First-principles data

With optB88-vdW//rev-vdW-DF2, we obtain for the surface reaction CH₃Cl_ads → CH₃_ads + Cl_ads on NiSi(010) terminated by both Ni and Si atoms (axis convention b < a < c) (remark: not checked against measurements) a ΔE_rxn (species adsorbed separately) of -2.04 eV. With r2SCAN+rVV10, we obtain for the etch step (*Ge)2GeBr2 + HBr(g) → (*Ge)GeBr3 + *GeH (HBr breaking the Ge-Ge back bond; once the site has reacted with 1 Br2) on Ge(100)-(2×1), with one Br on each dimer atom (1.28 nm² cell) (remark: not checked against measurements; includes the strain of a crowded layer; one ligand starts as a bridge to another atom; other bonds change too) a reaction energy ΔE_r (product relative to isolated reactants) of 1.54 eV. With RPBE//r2SCAN+rVV10, we obtain for the etch step *ReF + *F → ReF2(g) (the Re is an adatom, and takes F from the terrace) on Re(0001) with 1.0 F/nm² on the terrace (1.05 nm² cell) (remark: not checked against measurements; the open-shell product is less sure) a ΔE_rxn (to separated products) of 4.44 eV and an E_des of the gaseous product of 4.66 eV. With r2SCAN+rVV10, we obtain for the reaction P-O + NH3 → P-NH2 + H-O of one molecule with one P-O bond in P-doped silica glass (PSG, atomic P/Si = 1/8, Si₃₂P₄O₇₄ supercell) (at one 1.59 Å bond picked for a low transition state, with the attacked P bonded to 4 O, and the leaving O to 2 P at an angle of 132° to the bond) (remark: this method missed its lab check on reaction energies; the glass is a bond-switching model) an energy change on reaction, starting from the free gas and the gas-free glass (negative when favoured) of -0.11 eV.